Calculated properties

According to HSE06 multiphonon capture (equal parabolas, linear coupling) plus radiative capture, the calcium defect in Ga₃₀In₆N₃₆ has a log10(c_p) of -5.19 cm³/s.

According to DFT (r2SCAN), a (100)-oriented surface of rutile TaO₂ in P4₂/mnm has a surface formation energy of 1.58 J/m^2.

According to our DFT code (PBEsol), ZrO2: monoclinic ZrO2 with 1 Nb added, and 1 O and 1 Zr removed, in charge state +1, structure f1bf85 has an E − E_start of -0.39 eV.

At the DFT (r2SCAN) level, SrRh in P6₃/mmc shows an enthalpy of formation of -0.24 eV atom⁻¹.

At the DFT (r2SCAN) level, a (112)-oriented surface of CaCu₂Si₂ in I4/mmm shows a surface formation energy of 1.22 J/m^2.

At the VASP (PBEsol) level, the 4H polytype of SiC containing 10^16.7 Al atoms/cm³ and 10^20 Sn atoms/cm³ as dopants after growth at 2175 °C in a 10^−1 bar hydrogen ambient with anion share 0.5 (remark: hydrogen from H2 or its compound with the anion, whichever gives it the lower chemical potential; in holes, at the solubility limit) shows a common logarithm of the doping limit per cubic centimetre of 20.61.

According to DFT (r2SCAN), Si: the Si(001) surface with 1 B and 4 Cl added, structure 3de7f1 has an E − E_start of -0.04 eV.

At the DFT (r2SCAN) level, LiMgH3 in R3c shows a net spin moment of 0.00 μ_B/atom.